Computed values

* gaseous In(C11H24N3)3 (C11H24N3 has SMILES CCN(CC)C(=NC(C)C)[N-]C(C)C), from the crystal with space group C2/c, 2 formula units per primitive cell: rev-vdW-DF2 dipole moment 0.04 D, ⟨In–N⟩ 2.287 Å
* hydrolytic cleavage of the silicon–oxygen bond of the SiO₂ model compound Si(OSiH₃)F₂-OSiH₃ facilitated by aqueous H₂SO₄, extra explicit H2O: 3, etchant: 1 mol/L, preassociated, mechanism: associative: r2SCAN-D4/SMD//B3LYP-D4 (remark: this method missed its lab check) ΔG(separated reactants → reactant complex) at 25 °C 31.3 kJ/mol, free energy of the Si–O bond-forming transition state TS1 relative to the isolated reactants at 25 °C 55.9 kJ/mol, Gibbs free energy of the first intermediate (adduct) relative to the separated reactants at 25 °C 45.6 kJ/mol, G(TS2, 2 H transfers) − G(separated reactants) at 25 °C 45.0 kJ/mol, free energy of intermediate 2 (an adduct) with respect to the isolated reactants at 25 °C 48.7 kJ/mol, TS3 free energy vs. free reactants (Si-O bond rupture, 25 °C) 58.6 kJ/mol
* gas-phase ion-pair formation e⁻ + Ni(allyl) → Ni⁻ + allyl⁺ + e⁻: CCSD(T)//ωB97X-D3(BJ) (remark: not checked against measurements) thermochemical threshold E_th(0 K) 9.22 eV
* glassy InGaZnO₄, In atom (bonded to 4 O and 1 H; to 5 O without the defect; 2.19 Å from the defect) at an O vacancy holding two H (charge 0; as two H on metals; the missing O was bonded to 1 In, 1 Ga and 1 Zn; nearest metals Ga at 1.8 Å, Zn at 2.2 Å, In at 2.3 Å, Zn at 2.8 Å and Ga at 3.6 Å): HSE06 on r2SCAN geometries (remark: such values missed their lab check, which had only other elements; a learned potential made the glass; includes a lasting rearrangement of the glass) C_Q(¹¹⁵In) -386 MHz
* amorphous HfO2 on amorphous In2O3, O vacancy with added NH (charge +2; 1.3 Å into the amorphous In2O3 from the interface; nearest its centre are H at 0.5 Å, N at 0.5 Å and O at 1.6 Å) in a stack: PBEsol on HSE06 geometries (remark: atoms' shifts narrowly missed their lab check; one small model of the interface; includes a wider rearrangement of the stack) initial-state contribution to the defect-induced O 1s binding-energy shift of an atom 3.2 Å from the defect's center 0.39 eV, defect-induced ΔE_B(O 1s) (initial state, one atom 3.3 Å from the defect center, lower of 2 distinct values there) 0.18 eV, change in O 1s binding energy on introducing the defect (initial-state model, single atom, higher in value of 2 kinds of site 3.3 Å from the defect centre) 0.35 eV, initial-state contribution to the defect-induced In 3d binding-energy shift of an atom 3.3 Å from the defect's center 0.08 eV, defect-induced ΔE_B(In 3d) (initial state, one atom 3.4 Å from the defect center, lower of 2 distinct values there) -0.14 eV, change in In 3d binding energy on introducing the defect (initial-state model, single atom, higher in value of 2 kinds of site 3.4 Å from the defect centre) 0.48 eV
* Pt cluster with 4 atoms on Ti(0001), lowest-energy geometry found, no chemical reaction with the support: r2SCAN+rVV10 (remark: this method missed its lab check; a larger cell may hold a lower, longer shape; the slab's magnetism may be an artefact) −E_form per atom of the adsorbed cluster, relative to isolated adatoms (positive = stable) 0.17 eV, energy to remove one atom from the cluster as an isolated adatom 0.21 eV, energy per metal atom referenced to the bulk phase of the metal -1.26 eV, cohesive energy per atom of the adsorbed cluster, including its bonding to the surface, vs. free atoms (positive = bound) 7.37 eV, ΔE of fission into supported clusters of size 2 and 2 0.28 eV
* Ti-substituted Pca2₁ Hf₀.₅Zr₀.₅O₂, 6.25% of cation sites, (001) film, 0% biaxial strain, Hf₁₅Zr₁₅Ti₂O₆₄ SQS cell, single domain, axis 1 = long axis, axis 3 ∥ P (fluorite reference): DFT (PBEsol) (remark: not checked against measurements) d33,f along the film normal -4.61 pm/V
* the reaction Al(C2H5)3I* → Al(C2H5)2I* + C2H5* on Al-terminated Al3Ta(110): optB88-vdW//rev-vdW-DF2 (remark: the same calculation in rev-vdW-DF2 missed its lab check; the saddle is mainly another motion than the bond's breaking) forward barrier E_a,fwd, referenced to the adsorbed reactant 0.37 eV
* a-SiO₂ with a surface OH coverage of 4.1 per nm², reaction [C4H9O3P]H* + Ru(EtCp)(dmpd) → [C4H9O3P]Ru(EtCp)* + Hdmpd (Ru(EtCp)(dmpd) = (2,4-dimethylpentadienyl)(ethylcyclopentadienyl)ruthenium) at a full inhibitor layer of butylphosphonic acid (bound by BuPO3H2 + OH* → PC4H10O3* + H2O; 3.4 per nm²), 1.45 nm² periodic slab, gas held at 10 Pa: transition-state theory on r2SCAN+rVV10 (remark: not checked against measurements; a higher saddle may lie on the way; an unconfirmed saddle; one patch of a glass that a learned potential made; the slab has a lower form; with estimated vibrations) Arrhenius activation energy E_a with the adsorbed state as initial state, T = 250 °C 1.57 eV, log10 of the pre-exponential factor for the reaction from the adsorbed state in s⁻¹ at 250 °C 14.2, log10 of the rate constant from the adsorbed state in s⁻¹ at 250 °C -0.9, log10 of the back-reaction rate constant in s⁻¹ at 250 °C 0.6, log10 of the gross forward rate per site in s⁻¹ at 250 °C, not corrected for the reverse reaction -9.3
* O-precovered Ru(0001) (0.25 ML, hcp sites, 2×2), Al atom (bonded to 2 C and Cl, and to O of the surface) of intact adsorbed AlMe2Cl, coverage = 0.99/nm2: r2SCAN+rVV10 r(Al-C) 1.95 Å, r(Al-Cl) 2.34 Å, Al(adsorbate)-O(surface) bond distance 1.84 Å, z coordinate relative to the highest non-hydrogen atom of the slab without adsorbate 1.8 Å
* B11 TiAu [P4/nmm]: r2SCAN + Boltzmann transport with electron-phonon scattering (remark: this method missed its lab check on Hall coefficients for a constant mean free path; so anisotropic that a polycrystal's value can lie far from the mean) 295 K ordinary Hall coeff. (low field, B along a, − for electrons, + for holes) 1.19 ×10⁻¹⁰ m³/C, ordinary weak-field Hall coefficient at 295 K with the field along the c axis (negative for electron-like carriers) 1.24 ×10⁻¹⁰ m³/C, directionally averaged low-field Hall coefficient R_0 at T = 295 K 1.21 ×10⁻¹⁰ m³/C, μ_Hall (295 K, e-ph scattering only, from direction-averaged quantities) 7.6 cm²/Vs
* Rh [Fm3̄m], free-standing 1.1 nm thick (111) film, 5 atomic planes, ordered array of 8 O adatoms per nm² on the upper surface: RPBE on rescaled r2SCAN geometries (remark: this method missed its lab check on elements' work functions) WF (avg. of top and bottom faces) 5.43 eV
* β-Si₃N₄(0001) with 6.0 OH/nm² and 6.0 NH/nm², butanethiol adsorbed, 1.50 nm² of surface per supercell: transition-state theory on r2SCAN+rVV10 (remark: not checked against measurements; the slab has a lower form) Arrhenius desorption activation energy of the intact molecule at 250 °C 0.51 eV, log10 of the prefactor of molecular desorption in s⁻¹ at 250 °C 17.0, decadic logarithm of the molecular desorption rate constant in s⁻¹ at 150 °C 11.0, decadic logarithm of the molecular desorption rate constant in s⁻¹ at 250 °C 12.1, decadic logarithm of the molecular desorption rate constant in s⁻¹ at 350 °C 12.9
* GaAs:C (F-43m, N_C = 8.1×10²⁰ cm⁻³, 3.7% of Ga sites), periodic charge-neutral doping, pristine r2SCAN lattice constants, SOC not included: LAK on r2SCAN geometries (remark: not checked against measurements) E_V(doped) − E_V(undoped) with the host cores aligned -0.022 eV, fraction of spectral weight preserved at the valence band edge 97 %, C character of the VBM 0.5 %
* *AlH(CH₃)F → *AlH(CH₃) + *F on the Al/Ir-terminated IrAl(110) facet: harmonic transition-state theory on r2SCAN+rVV10//rev-vdW-DF2 (remark: the same calculation in rev-vdW-DF2 missed its lab check on barriers; the saddle has no imaginary mode on a rigid slab) log10 of the probability of reaction per surface impingement from the gas at 300 °C 0.0
* O diffusion away from the bulk at the Al-terminated RuAl(100) surface, 1.4 O atoms/nm², from the lowest-energy site at a depth of 2.15–4.3 Å to the lowest-energy site within 2.15 Å below the surface: RPBE on rescaled rev-vdW-DF2 geometries (remark: not checked against measurements) overall electronic energy barrier (w/o ZPVE) 1.83 eV
* amorphous multicomponent oxide with In, Ga and Zn cations in a mole ratio of 3:1:2, In atom (bonded to 4 O; to 5 O without the defect; 2.46 Å from the defect) at an O vacancy holding one H (charge -1; as H on metal; the missing O was bonded to 3 In and 1 Zn; nearest metals In at 1.7 Å, In at 2.1 Å, In at 2.5 Å, In at 2.7 Å and Zn at 3.7 Å): HSE06 on r2SCAN geometries (remark: such values missed their lab check, which had only other elements; a learned potential made the glass; it may ionize in a larger cell; metals trap two of the electrons, and in HSE06 such forms are almost never as stable as charge +1) C_Q(¹¹⁵In) -311 MHz
* CO adlayer on the Si-terminated TiSi(210) surface (b < c < a), slab area 0.97 × 10⁻¹⁴ cm² per cell: optB88-vdW//rev-vdW-DF2 (remark: not checked against measurements; a forced packing, past saturation) adsorption energy per adsorbate averaged over the adlayer, 14.4 per square nanometre, negative if bound -0.75 eV
* initially bare monoclinic HfO2(-111), after adsorbing 0.8 HBr per nm², 1.31 nm² cell: RPBE//r2SCAN+rVV10 E_vac(modified) − E_vac(unmodified), each relative to the potential deep in the slab 0.17 eV
* the aqueous half-reaction [RuO(OH)4] + H2O + 2 H⁺ + 2 e⁻ ⇌ [Ru(OH)4(H2O)2]: LC-ωPBE-D3(BJ)/SMD//B3LYP-D4 with no outer waters (remark: the same calculation in ωB97M-V/SMD missed its lab check; the method's mean absolute error on like measurements is 0.44 V) E⁰ vs. standard hydrogen electrode 1.12 V
* Pt2Al3 [P-3m1], 0.2 at.% excess Pt: r2SCAN + dilute-defect thermodynamics (remark: this method missed its lab check on diffusion in compounds) effective E_a of diffusion by the Al vacancy mechanism at 300 °C, basal plane, sum of formation and migration energies 1.98 eV, effective E_a of diffusion by the Pt vacancy mechanism at 300 °C, basal plane, sum of formation and migration energies 5.76 eV, total effective activation energy Q for diffusion perpendicular to the c axis by the Pt antisite/vacancy defect pair at 300 °C, sum of formation and migration terms 1.97 eV, effective activation energy for Al interstitial-mediated diffusion in the basal plane at 300 °C (formation + migration) 3.67 eV, effective activation energy for Pt interstitial-mediated diffusion in the basal plane at 300 °C (formation + migration) 2.31 eV
* wurtzite GaN, nitrogen self-interstitial paired with a nitrogen self-interstitial, in the q = 0 charge state: r2SCAN meta-GGA Bader charge of one N atom 0.6 Å from the defect center (lower value of the 2 types at that distance) -0.62 e, Bader charge of one N atom 0.6 Å from the defect center (higher value of the 2 types at that distance) -0.38 e, Bader charge on a single N atom at 1.7 Å from the defect centre -0.98 e, Bader charge on a single Ga atom at 2.1 Å from the defect centre 1.64 e, Bader charge on a single Ga atom at 2.2 Å from the defect centre 1.59 e, Bader charge of one Ga atom 2.5 Å from the defect center (lower value of the 2 types at that distance) 1.62 e
* clean (110) facet of Mo, MoCl5 adsorbed on a full inhibitor layer of pyridine (bound by pyridine → C5H4N* + ½ H2; 4.6 per nm²), 1.54 nm² periodic slab, gas held at 10 Pa: transition-state theory on optB88-vdW//r2SCAN+rVV10 (remark: not checked against measurements; each molecule is taken to wait as the bound ion; the adsorbed precursor is ionized, so this holds only at about one per cell; with estimated vibrations) common logarithm of the fraction of sites occupied by the intact molecule at equilibrium at 400 °C, disregarding reactions 0.0
* surface step CH₂CN* + O* → CHCN* + OH* on the (111) face of copper: RPBE//rev-vdW-DF2 activation energy relative to the separately adsorbed reactants 0.96 eV